PBE+D3(BJ) run on beta-NaFeO2-type MgSiN₂, (0 1 0) surface, 13.0 Å film finished: electron affinity χ = 2.6 eV
DFT-r2SCAN run on monoclinic GeCSi₆ (Cm), (0 1 0) surface, 3.7 Å film finished: electron affinity χ = 4.4 eV
vdW-DF-cx run on wurtzite InP, (11-20) surface, 6.3 Å film finished: electron affinity χ = 4.2 eV; vs experiment: InP (F-43m): electron affinity 4.38 eV (p-type)
HSE06@PBE run on delta-GaSe (P63mc), sheet, 2 layers finished: electron affinity χ = 3.5 eV; vs experiment: GaSe (phase not stated): electron affinity 3.35 eV
DFT (LDA) run on B1 PbS, (0 0 1) surface, 15.0 Å film finished: electron affinity χ = 4.0 eV; vs experiment: PbS (Fm-3m): electron affinity 4.6 eV (300 K)
DFT (LDA) run on 1T-HfS₂, two-dimensional crystal, 1 layer finished: electron affinity χ = 5.4 eV
HSE06@PBE run on α-PbO2-type SnO2 (Pbcn), (001) surface, 13.1 Å film finished: electron affinity χ = 6.5 eV; vs experiment: SnO2 (P42/mnm): electron affinity 4.8 eV
rSCAN run on diamond-cubic Ge (Fd-3m), (001) surface, 5.8 Å film, hydrogen-capped finished: electron affinity χ = 3.3 eV